Simulation summary

Calculations on oxygen vacancy near the a-La2O3/a-SiO2 interface (distance to interface 2 = 0.1 Å, in a-SiO2, nearest neighbors 2 × La, 1 × Si) with HISS (remark: one site in one model; a nearby site is lower; a lower state of another sort isn't counted; includes a wider rearrangement of the stack; not converged with the cell's size; the same calculation in HSE06 missed its lab check) yield an Et − Ev (+2/0), a-La2O3 of 3.70 eV.